Relaxed structures from a DFT study of Se on As's site next to interstitial H in GaAs (F-43m)

They can include metastable forms and reference structures, such as a clean host or a free molecule. Learned potentials proposed many of the starting structures, and made any amorphous part.

A periodic cell (As107Ga108HSe, charge +2), relaxed in HSE06:
217
Lattice="0 0 -17.0037 17.0042 0 0 0 -17.0043 0" pbc="T T T"
Ga 0.005 -17.002 -16.998
Ga 5.665 -17.001 -16.998
Ga 11.342 -16.996 -16.993
Ga 2.835 -14.171 -17.001
Ga 8.504 -14.174 -16.998
Ga 14.18 -14.172 -16.995
Ga 11.35 -11.355 -16.985
Ga 0.006 -11.341 -16.997
Ga 5.669 -11.337 -17
Ga 2.833 -8.502 -16.999
Ga 8.508 -8.497 -16.971
Ga 14.208 -8.513 -16.966
Ga 0.01 -5.665 -16.994
Ga 5.653 -5.657 -16.987
Ga 11.341 -5.664 -16.961
Ga 2.834 -2.827 -16.996
Ga 8.493 -2.794 -16.964
Ga 14.178 -2.828 -16.996
As 1.42 -15.585 -15.585
As 7.085 -15.587 -15.586
As 12.759 -15.583 -15.581
As 4.252 -12.753 -15.588
As 9.919 -12.758 -15.581
As 15.591 -12.752 -15.583
As 1.419 -9.92 -15.586
As 7.084 -9.921 -15.582
As 12.757 -9.921 -15.581
As 4.248 -7.086 -15.583
As 9.922 -7.083 -15.569
As 15.604 -7.078 -15.57
As 1.422 -4.247 -15.582
As 7.085 -4.248 -15.582
As 12.764 -4.241 -15.574
As 4.252 -1.414 -15.584
As 9.928 -1.399 -15.568
As 15.592 -1.413 -15.582
Ga 8.5 -16.996 -14.16
Ga 14.176 -17.002 -14.166
Ga 0.003 -14.172 -14.167
Ga 5.665 -14.173 -14.172
Ga 11.342 -14.171 -14.164
Ga 2.833 -11.34 -14.172
Ga 8.503 -11.341 -14.168
Ga 14.177 -11.341 -14.165
Ga 0.008 -8.506 -14.162
Ga 5.664 -8.503 -14.168
Ga 11.345 -8.507 -14.16
Ga 2.835 -5.664 -14.166
Ga 8.499 -5.661 -14.161
Ga 14.18 -5.665 -14.16
Ga 0.004 -2.83 -14.166
Ga 5.665 -2.829 -14.166
Ga 11.341 -2.826 -14.161
Ga 2.834 0.002 -14.168
As 4.251 -15.587 -12.754
As 9.923 -15.587 -12.753
As 15.59 -15.585 -12.751
As 1.417 -12.753 -12.753
As 7.084 -12.757 -12.758
As 12.757 -12.753 -12.751
As 4.248 -9.921 -12.758
As 9.921 -9.923 -12.755
As 15.589 -9.92 -12.751
As 1.417 -7.082 -12.754
As 7.081 -7.084 -12.756
As 12.759 -7.085 -12.753
As 4.251 -4.248 -12.752
As 9.92 -4.245 -12.754
As 1.419 -1.415 -12.751
As 7.085 -1.416 -12.753
As 15.592 -4.247 -12.749
As 12.758 -1.413 -12.749
Ga 8.494 -8.511 -11.354
Ga 11.348 -5.657 -11.351
Ga 11.342 -17.001 -11.336
Ga 2.831 -14.175 -11.34
Ga 8.496 -14.182 -11.348
Ga 14.174 -14.171 -11.335
Ga -0.001 -11.34 -11.338
Ga 5.657 -11.348 -11.349
Ga 11.34 -11.336 -11.341
Ga 2.822 -8.51 -11.348
Ga 14.175 -8.502 -11.338
Ga 0.004 -5.664 -11.336
Ga 5.668 -5.665 -11.342
Ga 2.834 -2.832 -11.336
Ga 8.504 -2.83 -11.339
Ga 14.178 -2.827 -11.336
Ga 0.003 0.002 -11.336
Ga 5.665 -0.002 -11.338
As 9.919 -7.085 -9.95
As 1.417 -15.587 -9.919
As 7.083 -15.592 -9.924
As 12.757 -15.586 -9.919
As 4.247 -12.757 -9.924
As 9.93 -12.776 -9.941
As 15.586 -12.753 -9.918
As 1.412 -9.921 -9.923
As 7.078 -9.927 -9.935
As 12.756 -9.92 -9.918
As 4.229 -7.074 -9.942
As 15.592 -7.086 -9.922
As 1.418 -4.248 -9.919
As 7.083 -4.248 -9.92
As 12.756 -4.248 -9.922
As 4.251 -1.418 -9.919
As 9.918 -1.412 -9.923
As 15.59 -1.414 -9.918
Ga 8.481 -11.393 -8.557
Ga 5.613 -8.525 -8.557
Ga 8.503 -17.002 -8.507
Ga 14.176 -17 -8.506
Ga 5.657 -14.184 -8.514
Ga 11.34 -14.177 -8.501
Ga 17.003 -14.173 -8.505
Ga 2.821 -11.348 -8.513
Ga 14.174 -11.337 -8.501
Ga 0.002 -8.503 -8.506
Ga 11.332 -8.482 -8.542
Ga 2.828 -5.665 -8.502
Ga 8.522 -5.671 -8.544
Ga 14.187 -5.657 -8.518
Ga 0.004 -2.829 -8.506
Ga 5.668 -2.83 -8.502
Ga 11.348 -2.817 -8.519
Ga 2.832 -0.002 -8.505
As 4.247 -15.592 -7.087
As 9.921 -15.591 -7.089
As 15.589 -15.587 -7.085
As 1.412 -12.757 -7.087
As 7.078 -12.77 -7.093
As 12.757 -12.755 -7.086
As 9.951 -9.977 -7.14
As 4.236 -9.927 -7.092
As 15.592 -9.921 -7.086
As 1.414 -7.084 -7.089
As 7.031 -7.054 -7.139
As 12.77 -7.105 -7.097
As 4.25 -4.247 -7.087
As 9.897 -4.232 -7.099
As 15.592 -4.248 -7.086
As 1.418 -1.416 -7.086
As 7.082 -1.411 -7.088
As 12.757 -1.412 -7.086
Ga 8.108 -8.9 -6.062
Ga 11.513 -5.489 -5.797
Ga 0.01 -16.996 -5.67
Ga 5.663 -17.002 -5.668
Ga 11.345 -16.996 -5.672
Ga 2.823 -14.182 -5.675
Ga 8.494 -14.19 -5.677
Ga 14.176 -14.174 -5.666
Ga 5.613 -11.393 -5.689
Ga 0.002 -11.341 -5.667
Ga 2.816 -8.511 -5.677
Ga 14.203 -8.497 -5.662
Ga 0.009 -5.661 -5.672
Ga 2.831 -2.83 -5.667
Ga 8.507 -2.8 -5.664
Ga 14.211 -2.794 -5.678
Ga 11.333 -11.38 -5.647
Ga 5.627 -5.671 -5.648
H 9.31 -7.633 -4.867
As 12.76 -15.589 -4.25
As 9.92 -12.787 -4.25
As 15.593 -12.758 -4.252
As 12.773 -9.936 -4.272
As 4.22 -7.085 -4.252
As 1.417 -4.245 -4.251
As 7.071 -4.232 -4.273
As 4.247 -1.412 -4.253
As 1.418 -15.587 -4.247
As 7.081 -15.591 -4.25
As 4.229 -12.776 -4.24
As 7.03 -9.977 -4.219
As 1.415 -9.923 -4.25
As 15.606 -7.083 -4.248
As 12.81 -4.195 -4.219
As 9.922 -1.399 -4.249
As 15.607 -1.398 -4.243
Se 10.18 -6.825 -3.991
Ga 2.834 -17.001 -2.829
Ga 8.499 -16.996 -2.826
Ga 14.181 -16.996 -2.829
Ga 0.006 -14.171 -2.828
Ga 5.669 -14.177 -2.83
Ga 11.349 -14.187 -2.821
Ga 8.523 -11.38 -2.837
Ga 14.189 -11.355 -2.821
Ga 2.829 -11.336 -2.83
Ga 0.01 -8.507 -2.826
Ga 5.628 -8.482 -2.838
Ga 2.819 -5.657 -2.822
Ga 14.213 -5.664 -2.829
Ga 0.01 -2.826 -2.83
Ga 5.652 -2.817 -2.823
Ga 11.342 -2.791 -2.828
Ga 11.508 -8.639 -2.662
Ga 8.373 -5.49 -2.659
As 4.251 -15.586 -1.414
As 9.92 -15.589 -1.411
As 15.593 -15.583 -1.412
As 1.419 -12.753 -1.413
As 7.084 -12.755 -1.414
As 12.757 -12.758 -1.413
As 4.252 -9.92 -1.414
As 9.898 -9.936 -1.398
As 15.593 -9.921 -1.413
As 1.417 -7.085 -1.411
As 7.073 -7.105 -1.401
As 12.803 -7.055 -1.367
As 4.248 -4.248 -1.415
As 9.952 -4.195 -1.361
As 15.601 -4.241 -1.406
As 1.422 -1.413 -1.412
As 7.084 -1.412 -1.414
As 12.765 -1.403 -1.406

A periodic cell (As107Ga108HSe, charge +1, net moment 1 μB), relaxed in HSE06:
217
Lattice="0 0 -17.0037 17.0042 0 0 0 -17.0043 0" pbc="T T T"
Ga 11.347 -11.339 -16.994
Ga 8.508 -8.497 -16.998
Ga 5.672 -5.663 -16.997
Ga 2.83 -2.827 -16.997
As 1.412 -15.594 -15.598
As 7.086 -15.591 -15.59
As 12.75 -15.59 -15.591
As 4.248 -12.756 -15.601
As 9.917 -12.756 -15.59
As 15.579 -12.756 -15.597
As 1.411 -9.918 -15.594
As 7.084 -9.92 -15.59
As 12.75 -9.916 -15.588
As 4.248 -7.085 -15.588
As 9.921 -7.081 -15.582
As 15.586 -7.085 -15.588
As 1.415 -4.254 -15.59
As 12.753 -4.252 -15.587
As 7.088 -4.249 -15.582
As 4.254 -1.421 -15.592
As 9.919 -1.417 -15.587
As 15.584 -1.421 -15.591
Ga 5.663 -14.173 -14.192
Ga 11.332 -14.175 -14.176
Ga 16.987 -14.187 -14.19
Ga 2.826 -11.347 -14.196
Ga 8.508 -11.331 -14.178
Ga 14.153 -11.343 -14.187
Ga 5.674 -8.497 -14.179
Ga 11.336 -8.501 -14.17
Ga 17.002 -8.503 -14.174
Ga 2.832 -5.668 -14.172
Ga 8.505 -5.666 -14.168
Ga 14.168 -5.671 -14.172
Ga 5.667 -2.837 -14.171
Ga 11.335 -2.837 -14.172
Ga 16.997 -2.844 -14.176
Ga 2.82 -0.025 -14.194
Ga 8.501 -0.003 -14.173
Ga 14.163 -0.008 -14.178
As 4.264 -15.626 -12.792
As 9.917 -15.592 -12.757
As 15.578 -15.594 -12.76
As 1.396 -12.751 -12.776
As 7.091 -12.772 -12.763
As 12.744 -12.757 -12.761
As 4.229 -9.919 -12.77
As 9.916 -9.92 -12.753
As 15.557 -9.916 -12.783
As 1.416 -7.087 -12.754
As 7.081 -7.085 -12.753
As 12.752 -7.085 -12.754
As 4.25 -4.253 -12.756
As 9.919 -4.251 -12.752
As 15.585 -4.257 -12.755
As 1.411 -1.428 -12.761
As 7.087 -1.421 -12.756
As 12.75 -1.421 -12.755
Ga 2.753 -14.287 -11.453
Ga 16.939 -11.351 -11.38
Ga 5.719 -11.281 -11.411
Ga 16.987 -0.021 -11.353
Ga 8.518 -14.171 -11.335
Ga 14.151 -14.183 -11.348
Ga 11.337 -11.336 -11.342
Ga 2.834 -8.5 -11.338
Ga 8.5 -8.502 -11.341
Ga 14.165 -8.503 -11.338
Ga 5.667 -5.666 -11.337
Ga 11.335 -5.672 -11.339
Ga 17.002 -5.671 -11.336
Ga 2.828 -2.843 -11.342
Ga 8.501 -2.837 -11.337
Ga 14.165 -2.843 -11.341
Ga 5.664 -0.022 -11.338
Ga 11.332 -0.007 -11.34
Se 4.249 -12.853 -10.02
As 1.346 -9.921 -9.996
As 1.396 -15.611 -9.918
As 7.091 -15.598 -9.936
As 12.744 -15.596 -9.923
As 9.924 -12.754 -9.919
As 15.562 -12.765 -9.931
As 7.078 -9.921 -9.9
As 12.748 -9.919 -9.922
As 4.248 -7.083 -9.916
As 9.917 -7.085 -9.92
As 15.587 -7.089 -9.921
As 1.414 -4.254 -9.92
As 7.088 -4.252 -9.92
As 12.75 -4.255 -9.921
As 4.249 -1.431 -9.922
As 9.917 -1.42 -9.922
As 15.579 -1.427 -9.923
Ga 2.603 -11.501 -8.658
Ga 11.338 -14.177 -8.501
Ga 16.936 -14.219 -8.517
Ga 8.519 -11.336 -8.501
Ga 14.156 -11.342 -8.507
Ga 11.336 -8.5 -8.504
Ga 16.99 -8.512 -8.496
Ga 5.757 -8.393 -8.504
Ga 2.834 -5.662 -8.497
Ga 14.169 -5.67 -8.503
Ga 8.548 -5.625 -8.5
Ga 5.672 -2.842 -8.501
Ga 11.347 -2.826 -8.504
Ga 16.999 -2.839 -8.504
Ga 2.827 -0.025 -8.513
Ga 8.508 -0.009 -8.496
Ga 14.153 -0.019 -8.508
Ga 5.72 -14.242 -8.448
H 3.744 -10.668 -7.803
As 4.23 -15.602 -7.086
As 9.917 -15.587 -7.085
As 15.555 -15.619 -7.083
As 1.339 -12.835 -7.088
As 12.748 -12.756 -7.085
As 7.078 -12.733 -7.086
As 9.921 -9.915 -7.082
As 15.572 -9.923 -7.09
As 1.413 -7.086 -7.091
As 12.751 -7.084 -7.086
As 7.153 -7.018 -7.07
As 4.252 -4.251 -7.082
As 15.584 -4.252 -7.086
As 9.945 -4.225 -7.077
As 1.412 -1.423 -7.085
As 7.085 -1.42 -7.086
As 12.75 -1.418 -7.082
As 4.583 -9.578 -6.75
Ga 2.833 -14.172 -5.667
Ga 8.5 -14.175 -5.667
Ga 14.164 -14.173 -5.668
Ga 11.336 -11.338 -5.666
Ga 16.988 -11.332 -5.678
Ga 8.519 -8.492 -5.656
Ga 14.164 -8.499 -5.665
Ga 5.675 -5.655 -5.657
Ga 11.345 -5.662 -5.664
Ga 17 -5.667 -5.668
Ga 2.832 -2.838 -5.665
Ga 8.508 -2.829 -5.662
Ga 14.171 -2.833 -5.667
Ga 5.674 -0.008 -5.663
Ga 11.336 0 -5.666
Ga 17.002 -0.004 -5.668
Ga 5.757 -11.335 -5.56
Ga 2.806 -8.414 -5.581
As 1.417 -15.588 -4.253
As 7.082 -15.587 -4.251
As 12.752 -15.589 -4.251
As 9.917 -12.754 -4.251
As 15.586 -12.755 -4.255
As 4.247 -12.748 -4.252
As 1.413 -9.926 -4.255
As 12.751 -9.92 -4.251
As 15.586 -7.086 -4.253
As 4.248 -1.417 -4.252
As 15.587 -1.417 -4.251
As 7.155 -9.906 -4.182
As 9.932 -7.076 -4.243
As 4.258 -7.031 -4.197
As 1.415 -4.252 -4.249
As 7.091 -4.241 -4.243
As 12.759 -4.248 -4.247
As 9.921 -1.412 -4.247
Ga 8.505 -17.002 -2.832
Ga 5.667 -14.171 -2.833
Ga 11.335 -14.174 -2.837
Ga 17.003 -14.171 -2.837
Ga 2.833 -11.332 -2.829
Ga 8.547 -11.338 -2.789
Ga 14.168 -11.338 -2.835
Ga 5.676 -8.492 -2.82
Ga 11.345 -8.498 -2.828
Ga 17 -8.503 -2.835
Ga 8.507 -5.664 -2.829
Ga 14.174 -5.666 -2.832
Ga 2.836 -5.631 -2.795
Ga 5.672 -2.827 -2.829
Ga 11.338 -2.833 -2.832
Ga 17.002 -2.835 -2.836
Ga 2.833 -0.003 -2.834
Ga 14.169 -0.003 -2.836
As 4.25 -15.589 -1.421
As 9.919 -15.586 -1.417
As 15.585 -15.589 -1.424
As 1.414 -12.753 -1.421
As 7.088 -12.755 -1.417
As 12.75 -12.755 -1.421
As 4.252 -9.915 -1.418
As 9.945 -9.911 -1.391
As 15.584 -9.919 -1.419
As 1.414 -7.083 -1.419
As 7.091 -7.077 -1.407
As 12.759 -7.081 -1.414
As 15.589 -4.251 -1.417
As 4.257 -4.228 -1.395
As 9.922 -4.248 -1.414
As 1.415 -1.419 -1.42
As 7.088 -1.412 -1.415
As 12.753 -1.417 -1.418
Ga 2.828 -14.176 -0.01
Ga 8.501 -14.173 -0.002
Ga 14.165 -14.176 -0.009
Ga 5.671 -11.335 -0.007
Ga 16.999 -11.339 -0.006
Ga 2.832 -8.5 -0.004
Ga 14.171 -8.502 0
Ga 11.338 -5.667 0.001
Ga 17.001 -5.671 -0.001
Ga 8.503 -2.833 0.001
Ga 14.168 -2.837 -0.003
Ga 5.667 0 -0.003
Ga 11.334 -0.002 -0.003
Ga 16.997 -0.007 -0.009
